{"compound": "(100)-oriented IrTeSe surface", "space_group": "Pnma", "method": "RPBE", "adsorption energy of O by RPBE [eV]": 1.81, "adsorption energy of OH by RPBE [eV]": 0.52, "adsorption energy of O less that of OH by RPBE [eV]": 1.29}
{"compound": "(100)-oriented pyrite-type rhodium ditelluride surface", "method": "RPBE", "adsorption energy of O by RPBE [eV]": 2.00, "adsorption energy of OH by RPBE [eV]": 0.84, "adsorption energy of O less that of OH by RPBE [eV]": 1.16}
{"compound": "(121)-oriented Pd₄Tl surface", "space_group": "I4/m", "method": "RPBE", "adsorption energy of O by RPBE [eV]": 1.76, "adsorption energy of OH by RPBE [eV]": 0.86, "adsorption energy of O less that of OH by RPBE [eV]": 0.90}
{"compound": "Pd4Sb", "space_group": "I4/m", "system": "(121) surface", "method": "RPBE", "adsorption energy of O by RPBE [eV]": 1.74, "adsorption energy of OH by RPBE [eV]": 0.85, "adsorption energy of O less that of OH by RPBE [eV]": 0.89}